[r²SCAN+rVV10] bare Cu(100), surface Cu atom (bonded to 8 Cu, and to C of the adsorbate; level with the adsorbate-free surface's top heavy atom; one of 4 alike) beside reacted Mo(CO)6 (split into C5MoO5 (on Cu) and CO (on Cu)), coverage 0.99 per nm² (remark: other products may be lower): d_min(Cu–Cu) = 2.45 Å, maximum bond distance r_max(Cu–Cu) = 2.55 Å, Cu–C(ads) bond length = 2.10 Å